| Formula | Space group | System | Method | Remark | Substitution energy [eV] |
|---|---|---|---|---|---|
| SrCaLa2In4 | R-3m, no. 166 | substitutional silver on the indium site (14-fold site), 1 in 16 | PET-MAD-S 1.6 (machine-learned potential) | - | 0.6 |
| Nb6FeSn2 | P31m | Ge substituting for Sn, 1 in 6 | r²SCAN | - | -1.0 |
| ZnIr2Te4 | I41/amd, no. 141 | substitutional gallium on the zinc site, 1 in 4 | HSE06 | doubtful: it includes the strain energy of another functional's geometry | 0.9 |
| RuNi4Al5 | P4/mmm, no. 123 | substitutional cadmium on the aluminum site (site 3 of 3), 1 in 20 | PBEsol | - | 1.6 |